DFT-r2SCAN run on MoNi2Pt (space group I4/mmm, no. 139) finished: energy of formation = -0.1 eV/atom
DFT-PBEsol run on Co5Cu (space group Pmn2_1, no. 31) finished: energy of formation = 0.1 eV/atom
DFT-HSE06 run on tetragonal lanthanum vanadate (space group I4_1/amd, no. 141) finished: energy of formation = -3.2 eV/atom
r2SCAN+SOC run on Cd2HgS8Zn5 (space group Cm, no. 8) (remark: doubtful: it includes the strain energy of another functional's geometry) finished: energy of formation = -0.8 eV/atom